Crystal; Symmetry; Case; Functional; Remark; Result; observed
trigonal TaWS₂Se₂; P3m1; biaxially strained by -1.5% in the (0001) plane; DFT (PBE); -; D(E) averaged from about 0.2 eV below to about 0.2 eV above E_F 0.433 states/eV per atom; -
hexagonal Au₆CSi₂; P6̄2m; -; DFT (PBEsol); doubtful; D(E) averaged from about 0.2 eV below to about 0.2 eV above E_F 0.348 states/eV per atom; -
trigonal PdNi₂; P3̄m1; -; DFT (PBE); -; "D(E) averaged from about 0.2 eV below to about 0.2 eV above E_F 1.763 states/eV per atom; mean magnitude of the group velocity on the Fermi surface 2.429 10⁵ m/s; spin polarization P close to the Fermi level -78.26 %; largest on-site spin moment 0.765 μ_B"; -
orthorhombic V₂F; Fmmm; at the lattice parameters of Ta₂F; DFT (PBEsol); -; "D(E) averaged from about 0.2 eV below to about 0.2 eV above E_F 1.159 states/eV per atom; mean magnitude of the group velocity on the Fermi surface 2.363 10⁵ m/s"; -
MoN; P-6m2; on the lattice of TaN; DFT (PBEsol); -; "D(E) averaged from about 0.2 eV below to about 0.2 eV above E_F 0.591 states/eV per atom; mean magnitude of the group velocity on the Fermi surface 5.832 10⁵ m/s"; -
rhombohedral Cr₂AlNbSe₆; R3; biaxially strained by +0.75% in the (0001) plane; r2SCAN meta-GGA; -; "D(E) averaged from about 0.2 eV below to about 0.2 eV above E_F 0.249 states/eV per atom; spin polarization P close to the Fermi level -96.35 %; largest on-site spin moment 2.913 μ_B"; -
hexagonal InY₆Li; P6̄m2; -; DFT (PBE); -; "D(E) averaged from about 0.2 eV below to about 0.2 eV above E_F 1.461 states/eV per atom; Hill-averaged shear modulus G_H 20.10 GPa; VRH-averaged elastic modulus E 51.52 GPa; C11 66.59 GPa; C12 31.83 GPa; C13 22.52 GPa"; -
orthorhombic ordered TiSi₀.₅Ge₀.₅; Pmmm; [001], [010] shear strain component = +3.38%; DFT (PBE); -; "D(E) averaged from about 0.2 eV below to about 0.2 eV above E_F 0.597 states/eV per atom; strain-induced change in total energy -1.256 meV atom⁻¹; τ -0.619 GPa"; -
rock-salt HfC; Fm-3m; +2.25% shear strain between [001] and [110]; vdW-DF-cx; -; "D(E) averaged from about 0.2 eV below to about 0.2 eV above E_F 0.143 states/eV per atom; strain-induced change in total energy 3.390 meV atom⁻¹; τ 3.939 GPa"; -
orthorhombic CoVAs₂; Pmn2₁; -; DFT (PBEsol); -; "D(E) averaged from about 0.2 eV below to about 0.2 eV above E_F 0.630 states/eV per atom; spin polarization P close to the Fermi level 2.67 %; largest on-site spin moment 1.025 μ_B"; -
Sc2YN3; P-3m1; on the lattice of Sc2InN3; DFT-LDA; -; D(E) averaged from about 0.2 eV below to about 0.2 eV above E_F 0.037 states/eV per atom; -
L12 TiPd₃; Pm3̄m; -; PBEsol+SOC; doubtful; "D(E) averaged from about 0.2 eV below to about 0.2 eV above E_F 0.350 states/eV per atom; mean magnitude of the group velocity on the Fermi surface 2.380 10⁵ m/s"; -
NbSSe; -; 2D form, biaxial in-plane strain ε = -0.5%; GFN1-xTB (tight binding); -; "D(E) averaged from about 0.2 eV below to about 0.2 eV above E_F 1.523 states/eV per atom; strain-induced change in total energy 0.189 meV atom⁻¹; average in-plane stress σ_2D (+ tensile, − compressive) -0.348 N/m"; -
cubic SbTe; Fm3̄m; at the lattice parameters of BiTe; DFT (PBE); doubtful; "D(E) averaged from about 0.2 eV below to about 0.2 eV above E_F 0.811 states/eV per atom; mean magnitude of the group velocity on the Fermi surface 11.54 10⁵ m/s"; -
rhombohedral ReSSe; R3m; -; DFT-LDA; -; "D(E) averaged from about 0.2 eV below to about 0.2 eV above E_F 0.697 states/eV per atom; mean magnitude of the group velocity on the Fermi surface 3.507 10⁵ m/s"; -
MnCuCd2; P4/mmm; -2.4% biaxial strain in the (001) plane; DFT-LDA; -; "D(E) averaged from about 0.2 eV below to about 0.2 eV above E_F 0.593 states/eV per atom; spin polarization P close to the Fermi level -50.23 %; largest on-site spin moment 3.993 μ_B"; -
orthorhombic TiTaNb₂Ru₄; Amm2; P = 4 GPa; DFT (PBE); -; D(E) averaged from about 0.2 eV below to about 0.2 eV above E_F 0.933 states/eV per atom; -
hexagonal Pd₄GeV; P6̄m2; -; vdW-DF-C09; -; "D(E) averaged from about 0.2 eV below to about 0.2 eV above E_F 0.956 states/eV per atom; spin polarization P close to the Fermi level 39.30 %; largest on-site spin moment 1.612 μ_B"; -
orthorhombic ZrWGeSi₃; Amm2; at the lattice parameters of TaWGeSi₃; DFT (PBEsol); -; D(E) averaged from about 0.2 eV below to about 0.2 eV above E_F 0.335 states/eV per atom; -
orthorhombic PbSiGe₆; Amm2; -; DFT (PBEsol); doubtful: the k-mesh, or the interpolation on it, may be too coarse; D(E) averaged from about 0.2 eV below to about 0.2 eV above E_F 0.070 states/eV per atom; -
orthorhombic VNbO₄; Cmmm; biaxially strained by +3% in the (010) plane; DFT (PBEsol); -; "D(E) averaged from about 0.2 eV below to about 0.2 eV above E_F 0.607 states/eV per atom; spin polarization P close to the Fermi level 86.49 %; largest on-site spin moment 1.286 μ_B; strain-induced change in total energy 30.67 meV atom⁻¹; average in-plane stress (tensile positive) 14.55 GPa"; -
CsCl-type MnPd; -; -; revPBE; not the ground state; "D(E) averaged from about 0.2 eV below to about 0.2 eV above E_F 0.516 states/eV per atom; mean magnitude of the group velocity on the Fermi surface 6.620 10⁵ m/s; spin polarization P close to the Fermi level -36.85 %; largest on-site spin moment 4.199 μ_B"; MnPd (P4/mmm): ordered moment 4.4 μB (for Mn, neutron diffraction)
tetragonal Sr₂ZrNbO₆; P4/mmm; initial space group P4/mmm; DFT (PBEsol); -; D(E) averaged from about 0.2 eV below to about 0.2 eV above E_F 0.212 states/eV per atom; -
cubic SnSi₂; Fm3̄m; -; DFT (PBE); -; "D(E) averaged from about 0.2 eV below to about 0.2 eV above E_F 0.613 states/eV per atom; mean magnitude of the group velocity on the Fermi surface 10.52 10⁵ m/s; relative energy E_rel (reference: I4̄m2 structure) 598.0 meV atom⁻¹"; -